Q: What does ωB97X-D3(BJ) give for the transition state of the gas-phase reaction Ti(N(CH3)2)4 + Si(NH2)4 → Ti(N(CH3)2)3(NH2) + Si(NH2)3(N(CH3)2) (singlet path, step 2 of 2; second reactant: a molecular model of an amino group; surface modeled: silicon nitride)?
A: The magnitude of the imaginary frequency is 120 cm-1 and the total Hirshfeld charge on the first reactant's atoms is 0.06 e.

Task: estimate the B3LYP-D4/C-PCM result for TS-1 of the aqueous Zr–N bond cleavage of ZrF₃–NHZr(OH)₃ (cluster representing an oxidised ZrN_x surface) by HF (3 further explicit waters, etchant at 1 mol/L, a path on which the metal first binds the new group; at this point: Zr-F forms).
Answer: magnitude of the imaginary frequency 108 cm-1 and angle between the forming bond and the bond to the leaving group 89 degrees

Q: What does ωB97X-D3(BJ) give for the transition state of the gas-phase silylation Ni(dmap)2 + SiH2Cl2 → Ni(SiHCl2)(dmap) + Hdmap (triplet path, step 2 of 2; Hdmap: 1-dimethylamino-2-propanol, dmap: 1-dimethylamino-2-propoxide)?
A: The magnitude of the imaginary frequency is 124 cm-1, the Ni-Cl distance (additional bond between the two reactants) is 2.71 Å, the Ni-Cl Mayer bond order (additional bond between the two reactants) is 0.23, the total Hirshfeld charge on the first reactant's atoms is 0.32 e and the net spin population on the first reactant's atoms is 1.98.

Task: estimate the ωB97X-D3(BJ) result for the transition state of the gas-phase protolysis Hf(CH3O)(NH2)3 + NH3 → Hf(NH2)4 + CH3OH (singlet path).
Answer: magnitude of the imaginary frequency 726 cm-1 and total Hirshfeld charge on the first reactant's atoms 0.00 e